Computed values

PBEsol gives monoclinic Hf$_{2}$Mo$_{2}$C$_{3}$ (C2/m, no. 12) a Debye temperature from elastic constants of 499.7 K.

PBEsol predicts that rhombohedral Sn$_{2}$AsTe (R3m, no. 160) has a Debye temperature from elastic constants of 185.8 K.

r2SCAN gives La8P4Se3 (C2/m) a Debye temperature from elastic constants of 282.1 K.

PBEsol gives monoclinic CuSnSbSe$_{3}$ (P2$_{1}$/m, no. 11) a Debye temperature from elastic constants of 199.5 K.

PET-MAD-S 1.6 (machine-learned potential) predicts that triclinic Na$_{3}$Pb$_{2}$Cl$_{8}$ (P$\bar{1}$, no. 2) has a Debye temperature from elastic constants of 157.8 K.

PBEsol predicts that orthorhombic VHf$_{3}$NbC$_{5}$ (Imm2, no. 44) has a Debye temperature from elastic constants of 625.7 K.

PBEsol gives tetragonal CaAl$_{2}$Te$_{4}$ (P4/nbm, no. 125) a Debye temperature from elastic constants of 202.5 K.

PBEsol predicts that triclinic In$_{6}$HgTe$_{4}$ (P$\bar{1}$, no. 2) has a Debye temperature from elastic constants of 140.7 K.

PBEsol gives Pd4AuIn (C2/m) a Debye temperature from elastic constants of 266.8 K.

PBEsol predicts that rhombohedral Ge$_{4}$S$_{2}$SeTe (R3m, no. 160) has a Debye temperature from elastic constants of 282.1 K.

PBEsol predicts that tetragonal ScRhPtSn (I$\bar{4}$m2, no. 119) has a Debye temperature from elastic constants of 305.1 K.

PET-OMat-S (machine-learned potential) predicts that orthorhombic Fe$_{5}$CoPd$_{4}$ (Pmmm, no. 47) has a Debye temperature from elastic constants of 310.5 K.

MACE-MPA-0 (machine-learned potential) predicts that monoclinic ordered AlP$_{0.8}$As$_{0.2}$ (Cm, no. 8) has a Debye temperature from elastic constants of 488.3 K.

PET-OMAD-S (machine-learned potential) gives orthorhombic Cu$_{3}$Pd$_{3}$Au$_{6}$In$_{4}$ (Fmmm, no. 69) a Debye temperature from elastic constants of 179.4 K.

r2SCAN gives monoclinic Sr$_{2}$YAgSe$_{4}$ (P2/m, no. 10) a Debye temperature from elastic constants of 244.9 K.

PET-OMat-S (machine-learned potential) predicts that orthorhombic MoCoSi (Pnma, no. 62) has a Debye temperature from elastic constants of 538.3 K.

r2SCAN gives trigonal ZnCd$_{5}$O$_{6}$ (P31m, no. 157) a Debye temperature from elastic constants of 233.0 K.

HSE06 predicts that K2YScTe8 (P422) has a Debye temperature from elastic constants of 190.0 K.

PBEsol gives Sr2BiI (R-3m) a Debye temperature from elastic constants of 153.2 K.

PBEsol gives monoclinic Ta$_{3}$MoN$_{4}$ (P2/m, no. 10) a Debye temperature from elastic constants of 595.1 K.

HSE06 predicts that monoclinic K$_{2}$Rh$_{2}$SeS$_{3}$ (Cm, no. 8) has a Debye temperature from elastic constants of 346.9 K.

r2SCAN gives Zr4Ru (P-1) a Debye temperature from elastic constants of 309.6 K.

PBEsol predicts that monoclinic ScNb$_{2}$O$_{6}$ (P2$_{1}$/c, no. 14) has a Debye temperature from elastic constants of 612.9 K.

PET-OMAD-S (machine-learned potential) gives orthorhombic Sr$_{2}$Al$_{3}$ (Cmcm, no. 63) a Debye temperature from elastic constants of 282.3 K.